{"formula": "clean (010) surface of β-Ga2O3", "case": "surface Ga atom (bonded to 4 O; 0.1 Å below the adsorbate-free surface's top heavy atom; one of 2 alike) beside reacted B2H6 (split into B2H5 (on O) and H (on Ga)), coverage = 0.73/nm2", "xc": "HSE06 ΔSCF on r2SCAN+rVV10 geometries", "remark": "its lab check passed, but had no case like this; the surface is metastable, as it has a lower form; other products may be lower", "ΔBE(Ga 2p3/2) vs. the substrate peak [eV]": 0.12}